Calculated properties

We ran HSE06 ΔSCF on r2SCAN+rVV10 geometries on an Al atom (in C4H13AlN; bonded to 2 H and N, and to 2 O of the surface) of the adsorbed product of the step O-H* + AlH3(NEtMe2) → O-AlH2(NEtMe2)* + H2 on (0001)-oriented α-Al2O3 with its surface hydroxylated to 15.3 bridging OH per nm² (surface coverage 0.73 nm⁻²) (remark: its lab check passed, but had no case like this; the product may have lower forms) and found that its ΔEB(Al 2p3/2) relative to the substrate line is -0.14 eV.